Simulation summary

CaAu<sub>2</sub>(SO<sub>4</sub>)<sub>4</sub> (No. 12) | r2SCAN meta-GGA | rms displacement along one axis at 298 K (Ca): 0.107 Å | rms displacement along one axis at 298 K (Au): 0.095 Å | rms displacement along one axis at 298 K (S): 0.100 Å | rms displacement along one axis at 298 K (O): 0.122 Å
CdIn<sub>4</sub>P<sub>4</sub>Se (No. 160) | r2SCAN+rVV10 | rms displacement along one axis at 298 K (Cd): 0.138 Å | rms displacement along one axis at 298 K (In): 0.107 Å | rms displacement along one axis at 298 K (P): 0.102 Å | rms displacement along one axis at 298 K (Se): 0.119 Å
MnGaNbO<sub>6</sub> (No. 102) | r2SCAN+U | rms displacement along one axis at 298 K (Mn): 0.055 Å | rms displacement along one axis at 298 K (Ga): 0.064 Å | rms displacement along one axis at 298 K (Nb): 0.062 Å | rms displacement along one axis at 298 K (O): 0.070 Å
Au<sub>2</sub>Ga<sub>2</sub>Se<sub>3</sub>S (No. 5) | r2SCAN meta-GGA | rms displacement along one axis at 298 K (Au): 0.152 Å | rms displacement along one axis at 298 K (Ga): 0.116 Å | rms displacement along one axis at 298 K (Se): 0.115 Å | rms displacement along one axis at 298 K (S): 0.123 Å
SrCrAsO6 (P312) | r2SCAN+U | rms displacement along one axis at 298 K (Sr): 0.091 Å | rms displacement along one axis at 298 K (Cr): 0.073 Å | rms displacement along one axis at 298 K (As): 0.072 Å | rms displacement along one axis at 298 K (O): 0.088 Å
Ga<sub>2</sub>AlAsTe<sub>3</sub> (No. 8) | r2SCAN+rVV10 | rms displacement along one axis at 298 K (Ga): 0.109 Å | rms displacement along one axis at 298 K (Al): 0.105 Å | rms displacement along one axis at 298 K (As): 0.097 Å | rms displacement along one axis at 298 K (Te): 0.111 Å
CaAl2As2O7 (R32) | r2SCAN meta-GGA | rms displacement along one axis at 298 K (Ca): 0.095 Å | rms displacement along one axis at 298 K (Al): 0.084 Å | rms displacement along one axis at 298 K (As): 0.086 Å | rms displacement along one axis at 298 K (O): 0.105 Å
Ba2BiInS5 (Cmc21) | r2SCAN+rVV10 | rms displacement along one axis at 298 K (Ba): 0.105 Å | rms displacement along one axis at 298 K (Bi): 0.103 Å | rms displacement along one axis at 298 K (In): 0.106 Å | rms displacement along one axis at 298 K (S): 0.107 Å
Ba2FeInO5 (Cmc21) | r2SCAN+U | rms displacement along one axis at 298 K (Ba): 0.091 Å | rms displacement along one axis at 298 K (Fe): 0.082 Å | rms displacement along one axis at 298 K (In): 0.079 Å | rms displacement along one axis at 298 K (O): 0.095 Å
Ti<sub>3</sub>SeCl<sub>7</sub> (No. 143) | r2SCAN+U+rVV10 | rms displacement along one axis at 298 K (Ti): 0.113 Å | rms displacement along one axis at 298 K (Se): 0.109 Å | rms displacement along one axis at 298 K (Cl): 0.126 Å
Cd<sub>2</sub>Sn<sub>2</sub>SbAs<sub>3</sub> (No. 5) | r2SCAN+rVV10 | rms displacement along one axis at 298 K (Cd): 0.140 Å | rms displacement along one axis at 298 K (Sn): 0.110 Å | rms displacement along one axis at 298 K (Sb): 0.116 Å | rms displacement along one axis at 298 K (As): 0.114 Å
Mg<sub>2</sub>ZnRuO<sub>6</sub> (No. 146) | r2SCAN meta-GGA | rms displacement along one axis at 298 K (Mg): 0.078 Å | rms displacement along one axis at 298 K (Zn): 0.087 Å | rms displacement along one axis at 298 K (Ru): 0.061 Å | rms displacement along one axis at 298 K (O): 0.081 Å
MgCd4Se5 (I-4) | r2SCAN+rVV10 | rms displacement along one axis at 298 K (Mg): 0.132 Å | rms displacement along one axis at 298 K (Cd): 0.145 Å | rms displacement along one axis at 298 K (Se): 0.126 Å
cinnabar-type HgO | r2SCAN+rVV10 | rms displacement along one axis at 298 K (Hg): 0.127 Å | rms displacement along one axis at 298 K (O): 0.144 Å
CoMnV<sub>4</sub>O<sub>12</sub> (No. 1) | r2SCAN+U | rms displacement along one axis at 298 K (Co): 0.089 Å | rms displacement along one axis at 298 K (Mn): 0.092 Å | rms displacement along one axis at 298 K (V): 0.091 Å | rms displacement along one axis at 298 K (O): 0.121 Å
CuMnGaSe3 (Cm) | r2SCAN meta-GGA | rms displacement along one axis at 298 K (Cu): 0.139 Å | rms displacement along one axis at 298 K (Mn): 0.123 Å | rms displacement along one axis at 298 K (Ga): 0.108 Å | rms displacement along one axis at 298 K (Se): 0.107 Å